DFT results

C16H26B2N2O8 (#1) / r2SCAN+rVV10 / electron effective mass me* at 4° from a 10 m0
double perovskite Ca2LaRuO6 / DFT (r2SCAN) / electron effective mass along b 2.5 m0 / electron effective mass at 18° from the normal to the bc plane 6.2 m0 / electron mass 18° off the c-axis 31 m0
SrCaMn(PO4)2 (P-1) / r2SCAN+U / electron effective mass me* at 11° from a 0.50 m0 / electron mass 9° off the c-axis 0.57 m0 / conduction-band effective mass 13° off the ac-plane normal 0.61 m0
saltonseaite (K3NaMnCl6) (#167) / r2SCAN+U+rVV10 / electron mass m* in the basal (ab) plane 34 m0 / conduction-band effective mass along c 34 m0
Ba2PuHfN4 (P4mm) / DFT (r2SCAN) / electron mass m* in the basal (ab) plane 1.6 m0 / conduction-band effective mass along c 4.0 m0
Ba(N3)Cl (#11) / DFT (r2SCAN) / electron effective mass me* at 2° from a 0.66 m0 / electron effective mass along b 1.1 m0 / me* at 2° from the ab-plane normal 2.1 m0
potassium plutonium titanium oxide KPuTiO5 (#15) / DFT (r2SCAN) / conduction-band effective mass along c 13 m0
C8H6CdCl2N4 (#63) / r2SCAN+rVV10 / conduction-band effective mass along c 1.8 m0 / effective mass of electrons along the crystallographic a axis 16 m0 / electron effective mass along b 31 m0
barium strontium manganese sulfide BaSrMnS3 (#62) / r2SCAN+rVV10 / electron effective mass along b 0.52 m0 / effective mass of electrons along the crystallographic a axis 0.64 m0 / conduction-band effective mass along c 0.86 m0
ordered Cd0.5Zn0.5O (#36) / DFT (r2SCAN) / electron effective mass along b 0.10 m0 / effective mass of electrons along the crystallographic a axis 0.12 m0 / conduction-band effective mass along c 0.15 m0
CrSbPoO6 (P-31c) / r2SCAN+U / electron mass m* in the basal (ab) plane 0.72 m0 / conduction-band effective mass along c 0.57 m0
rubidium lanthanum plutonium selenide Rb3La2PuSe6 (#12) / r2SCAN+rVV10 / electron effective mass along b 12 m0
C4H14N2O7S2Zn (P-1) / r2SCAN+rVV10 / electron effective mass at 24° from the normal to the bc plane 2.5 m0 / effective mass of electrons at an angle of 16° to [1−11] 3.7 m0 / electron effective mass at 17° from the b axis 4.4 m0
potassium copper antimonide K2CuSb (#63) / r2SCAN+rVV10 / conduction-band effective mass along c 0.23 m0 / effective mass of electrons along the crystallographic a axis 0.78 m0 / electron effective mass along b 0.86 m0
K3Ta3Si2O13 (#189) / DFT (r2SCAN) / electron mass m* in the basal (ab) plane 12 m0 / conduction-band effective mass along c 0.42 m0
lead indium bromide PbInBr3 (#11) / r2SCAN+rVV10 / electron effective mass along b 0.31 m0 / electron effective mass me* at 9° from a 0.80 m0 / me* at 9° from the ab-plane normal 4.1 m0